Calculated properties

According to r2SCAN, LaIr3AuB (space group P6/mmm) has a colour parameter L* of 75, an a* of 7, a colour coordinate b* of -1 and a CIE 1976 a,b chroma of 7.